Calculated properties

Within DFT (PBE), a neutral phosphorus-site vacancy (VP) (site 2 of 3) in ordered InP0.5As0.5 (space group Cm) (24-atom cell) is found to have an avg. 1NN radial relaxation around the defect (+ outward, − inward) of -0.133 Å and a maximum atomic displacement in the host lattice of 0.556 Å.
Neutral antisite mercury on the magnesium sublattice (HgMg) in ordered Hg0.5Mg0.5S (space group P3m1) (36-atom cell) was studied in DFT (PBE), where its avg. 1NN radial relaxation around the defect (+ outward, − inward) equals 0.105 Å and its maximum atomic displacement in the host lattice equals 0.123 Å.
Within DFT (PBEsol), a neutral Si vacancy (site 3 of 4) in Ge3Si2 (space group Cm) (30-atom cell) is found to have an avg. 1NN radial relaxation around the defect (+ outward, − inward) of -0.534 Å and a maximum atomic displacement in the host lattice of 1.924 Å.
A neutral Mg vacancy (site 2 of 3) in MgZnO2 (space group P3m1) (36-atom cell) was studied in DFT (PBEsol), where its avg. 1NN radial relaxation around the defect (+ outward, − inward) equals 0.303 Å and its maximum atomic displacement in the host lattice equals 0.559 Å.
Within DFT (PBEsol), a neutral iron-site vacancy (VFe) in C15 ZrFe2 (space group Fd-3m) (24-atom cell) is found to have an avg. 1NN radial relaxation around the defect (+ outward, − inward) of -0.007 Å and a maximum atomic displacement in the host lattice of 0.024 Å.
Within DFT (PBEsol), a neutral silicon-site vacancy (VSi) (site 4 of 7) in Pt7PdGeSi7 (space group Pm) (32-atom cell) is found to have an avg. 1NN radial relaxation around the defect (+ outward, − inward) of 0.005 Å and a maximum atomic displacement in the host lattice of 0.107 Å.
Within DFT (PBE), a neutral iodine-site vacancy (VI) in AgI (space group I-4m2) (under +3% of biaxial strain in the (001) plane, 32-atom cell) is found to have an avg. 1NN radial relaxation around the defect (+ outward, − inward) of 1.004 Å and a maximum atomic displacement in the host lattice of 1.004 Å.
Within DFT (PBE), a neutral Ti vacancy in TiSiC2 (space group P63mc) (32-atom cell) is found to have an avg. 1NN radial relaxation around the defect (+ outward, − inward) of 0.090 Å and a maximum atomic displacement in the host lattice of 0.182 Å.